Calculated properties

crystal  method  remark  density [g/cc]  elastic modulus (E) [GPa]  mean number of nearest neighbours around a cation  avg. bond length [Å]  ΔEf [eV atom⁻¹]
amorphous Al89Hf11 oxynitride with 19% N  r2SCAN+rVV10  a learned potential made the glass  4.094  177  4.64  1.872  -2.88